First-principles data

## BaSe4SiSr in P21
r²SCAN+rVV10 results
magnetic moment: 0.00 μB/atom

## BF6K2Li in Fm-3m
r²SCAN results
magnetic moment: 0.00 μB/atom